First-principles data

Within DFT (r2SCAN), Tl2AgPdF6 (space group I4/m) is found to have a DOS(E_F) (with SOC) of 0.13 per eV per atom.